rutile TiO2 (P4_2/mnm, no. 136), substitutional Ru on the Ti site, charge -1, spin 1/2, about D2h symmetry, nucleus: Ti with 6 O at 1.94 to 2.01 Å, 3.57 Å from the atom with the most spin, mean of 4 alike by PBEsol on HSE06 geometries (remark: not checked against measurements) → nuclear quadrupole coupling constant C_Q of ⁴⁷Ti -16.7 MHz
aluminum nitride AlN, defect pair of substitutional Ti on the Al site and substitutional Hf on the Al site, charge +1, spin 1/2, about Cs symmetry, nucleus: Ti with 4 N at 1.94 to 2.08 Å, part of the defect and with the most spin by DD-PBE0 on HSE06 geometries (remark: not checked against measurements) → nuclear quadrupole coupling constant C_Q of ⁴⁷Ti -31.4 MHz
HfSiO4 (I4_1/amd, no. 141), defect pair of substitutional Ti on the Hf site and substitutional Al on the Si site, charge 0, spin 1/2, about Cs symmetry, nucleus: Ti with 8 O at 1.93 to 2.31 Å, part of the defect, 2.12 Å from the atom with the most spin by HSE (remark: not checked against measurements) → nuclear quadrupole coupling constant C_Q of ⁴⁷Ti 24.8 MHz, EFG asymmetry (V_xx − V_yy)/V_zz 0.28
tetragonal SrTiO3, substitutional Ni on the Ti site, charge -1, spin 1/2, about C1 symmetry, nucleus: Ti with 6 O at 1.84 to 2.04 Å, 3.88 Å from the atom with the most spin, mean of 2 alike by PBEsol on HSE06 geometries (remark: not checked against measurements; some of the distortion may be the host's own) → nuclear quadrupole coupling constant C_Q of ⁴⁷Ti -15.2 MHz
HfO2 (Pca21), Si on Hf's site next to Ti on Hf's site, charge +1, spin 1/2, about C1 symmetry, nucleus: Ti with 6 O at 1.84 to 2.24 Å, part of the defect, 5.13 Å from the atom with the most spin by HSE (remark: not checked against measurements; a lower, rearranged state exists; the electron may be partly the host's own) → nuclear quadrupole coupling constant C_Q of ⁴⁷Ti 24.5 MHz, EFG asymmetry (V_xx − V_yy)/V_zz 0.74
m-ZrO2, defect pair of substitutional Ti on the Zr site and substitutional N on the O site, charge +2, spin 1/2, on the O site with 3 Zr at a mean 2.09 Å, about C1 symmetry, nucleus: Ti with 6 O at 1.92 to 2.28 Å and 1 N at 2.02 Å, part of the defect, 2.02 Å from the atom with the most spin by PBEsol on HSE06 geometries (remark: not checked against measurements) → nuclear quadrupole coupling constant C_Q of ⁴⁷Ti -40.0 MHz